cubic BAs, Ge-on-As substitution, charge -1 by r2SCAN meta-GGA → diagonal element of the isotropic on-site force-constant matrix of Ge 19.2 eV/Å²
wurtzite BeO, Ge-on-Be substitution, neutral by HSE06 hybrid DFT → on-site spring constant k$_{min}$ of germanium in the most compliant direction 16.6 eV/Å², middle eigenvalue of the on-site force-constant matrix of Ge 16.6 eV/Å², on-site force constant of Ge along the stiffest direction 18.4 eV/Å²
sapphire (Al$_2$O$_3$), Ge-on-Al substitution, charge -3, Ge relaxed off the site by r2SCAN meta-GGA → on-site spring constant k$_{min}$ of germanium in the most compliant direction 16.6 eV/Å², middle eigenvalue of the on-site force-constant matrix of Ge 16.6 eV/Å², on-site force constant of Ge along the stiffest direction 19.5 eV/Å²